Calculated properties

[RPBE//rev-vdW-DF2] the reaction IrF* → Ir* + F* on Ir(211) precovered with 11.0 O per nm², 1.09 nm² cell (remark: the layer rearranges into a higher form than its reference, and a lower one may exist; the barrier may be too high, as the path starts above the reactants' lowest state; the search may have missed a lower arrangement of the layer): activation energy (E_a) relative to the adsorbed reactant state = 0.62 eV
[RPBE] Ti/Ta(110) (single adatom) (remark: the same calculation in r2SCAN+rVV10 missed its lab check on metal adatoms; functionals disagree on its spin): adsorption energy relative to the free atom (negative = bound) = -4.456 eV
[HSE06 on r2SCAN geometries] In-Ga-Zn oxide (amorphous, 2:1:1 metal atomic ratio), Ga atom (bonded to 4 O at 1.81 to 1.87 Å), non-defective cell, melt-quench realization 3 (remark: such values missed their lab check; a learned potential made the glass): nuclear quadrupole coupling constant C_Q of ⁷¹Ga = 12.9 MHz
[B3LYP-D4/C-PCM] second intermediate in the aqueous cleavage of the Si-F bond of Si(OH)F2-F by water, 3 further explicit waters, in pure water, associative path; at this point: adduct: Si–F distance to the leaving group = 1.704 Å
[HSE06+D3(BJ)//r2SCAN+rVV10] Ir_4 supported on α-cristobalite SiO2(101) with Si-CH3 groups at a coverage of 4.9 nm⁻², lowest-lying isomer found, unreacted with the support (remark: the same calculation in r2SCAN+rVV10 missed its lab check; rests on an intact structure that is metastable against reacting with the surface): energy per atom to break the cluster up completely into isolated adatoms on the surface = 2.74 eV, per-atom atomisation energy of the adsorbed cluster into gas-phase atoms, leaving the clean slab = 3.31 eV, binding energy relative to separate adsorbed clusters of 2 and 2 atoms (positive if bound) = 3.99 eV
[r2SCAN] InGaZnO4 in a low-density amorphous state at 5.53 g/cm³, In atom (neighbours O at 2.08, 2.09, 2.10, 2.11 and 2.23 Å; nearest metal Zn at 3.12 Å; 4.37 Å from the defect) at an O vacancy holding one H (charge 0; as H on metal; the missing O was bonded to 3 In and 1 Ga; nearest metals Ga at 1.9 Å, In at 2.6 Å, In at 2.6 Å, In at 3.2 Å and Ga at 3.2 Å) (remark: not checked against measurements; a learned potential made the glass; this method's Ga and In couplings were 30 to 70% too small in two measured radicals; the isotropic part lacks core polarization; this form is never the stable one in HSE06): A_iso(¹¹⁵In) = 26.6 MHz, principal hyperfine parameter A_ii of ¹¹⁵In (smallest in magnitude) = 24.9 MHz, ¹¹⁵In hyperfine coupling tensor principal component (intermediate in magnitude) = 25.1 MHz, ¹¹⁵In HFCC (largest-magnitude principal component) = 29.7 MHz
[detailed balance with unit sticking on r2SCAN+rVV10//rev-vdW-DF2] CH2ICHO adsorbate on Ru(0001) (remark: the same calculation in rev-vdW-DF2 missed its lab check on binding energies; some starts fell apart, so it may be short-lived): log10 k_des(200 °C) in s⁻¹ = -7.6, log10 k_des(300 °C) in s⁻¹ = -3.1, log10 k_des(400 °C) in s⁻¹ = 0.0
[harmonic transition-state theory on RPBE//rev-vdW-DF2] surface dissociation AlH2(N(CH3)3)* → AlH2* + N(CH3)3* on RhAl(110) with Al/Rh termination: 200 °C forward rate constant, log10(k/s⁻¹) = 7.1, 300 °C forward rate constant, log10(k/s⁻¹) = 8.3, 400 °C forward rate constant, log10(k/s⁻¹) = 9.1, log10 of the reverse rate constant in s⁻¹ at 300 °C, per site at unit coverages = 11.3